First-principles data

Within r²SCAN + T-matrix and Boltzmann transport, Au on Si's site in 3C-SiC [F-43m] (neutral, 3 unpaired electrons, 1e20 defects/cm³, 300 K, relaxation-time approximation) (remark: this method missed its lab check; leaves out scattering by the defect's spin or reorientation) is found to have a phonon frequency f_50 at 50% of the accumulated κph of 6.1 THz and a phonon mean free path at 50% cumulative thermal conductivity of 120 nm. Substitutional molybdenum on the gallium site (Mo_Ga) in corundum-type gallium(III) oxide (charge state +3, free-carrier scattering neglected, defect concentration 1 × 10²⁰ cm⁻³, T = 300 K, RTA) was studied in PBEsol (partly with r²SCAN force constants) + T-matrix and Boltzmann transport (remark: the same calculation in r2SCAN missed its lab check on dopants that give free carriers; the defect's scattering is probably a little low; the change in the bonds probably reaches beyond the atoms calculated), where its phonon frequency f_50 at 50% of the accumulated κph equals 2.3 THz and its phonon mean free path at 50% cumulative thermal conductivity equals 63 nm. Within PBEsol (partly with r²SCAN force constants) + T-matrix and Boltzmann transport, interstitial H in diamond cubic Si [Fd-3m] (charge -1, no free-carrier scattering, 1e20 defects/cm³, 300 K, relaxation-time approximation) (remark: the same calculation in r2SCAN missed its lab check on dopants that give free carriers; from a small supercell, whose images affect the defect strongly) is found to have a phonon frequency f_50 at 50% of the accumulated κph of 1.8 THz and a phonon mean free path at 50% cumulative thermal conductivity of 1200 nm. Within HSE06 (partly with r²SCAN force constants) + T-matrix and Boltzmann transport, substitutional chromium on the germanium site (Cr_Ge) in zinc-blende GeSi [F-43m, No. 216] (RTA solution at 300 K, ordered approximant, uncharged defects at 1 x 10^20/cm3, 2 unpaired e⁻ per defect) (remark: the same calculation in r2SCAN missed its lab check; leaves out scattering by the defect's spin or reorientation; from a small supercell, whose images affect the defect strongly; the real, disordered material conducts heat much less well) is found to have a phonon frequency f_50 at 50% of the accumulated κph of 1.6 THz and a phonon mean free path at 50% cumulative thermal conductivity of 660 nm.